First-principles data

(-111)-oriented monoclinic HfO2 after surface hydroxylation (2.3 × 10¹⁴ terminal and 2.3 × 10¹⁴ bridging OH groups/cm²), surface Hf atom (bonded to 7 O; 1.6 Å below the adsorbate-free surface's top heavy atom) beside intact adsorbed CO, coverage 0.76 per nm² / PBEsol ΔSCF on r2SCAN+rVV10 geometries (remark: its lab check passed, but had no case like this; its calibration, in a metal, may not carry over; less sure for a transition metal in a compound) / Hf 4f7/2 XPS binding energy referred to the vacuum level of the surface before adsorption and calibrated to a single measured peak: 21.28 eV
α-cristobalite SiO2(101) with 4.9 single silanols per nm², Hf atom (in C6H18HfN3OZn; bonded to O and 3 N) of the adsorbed product of the step Zn-O-H* + Hf(NMe2)4 → Zn-O-Hf(NMe2)3* + HNMe2 (earlier: ZnMe2 binds at O-H and loses Me as CH4, then H2O replaces the grafted group's Me with OH, releasing CH4), coverage 0.61 per nm² / r2SCAN ΔSCF on r2SCAN+rVV10 geometries (remark: its lab check passed, but had no case like this; its calibration, in a metal, may not carry over; the product may have lower forms; less sure for a transition metal in a compound) / Hf 4f7/2 XPS binding energy referred to the vacuum level of the surface before adsorption and calibrated to a single measured peak: 21.05 eV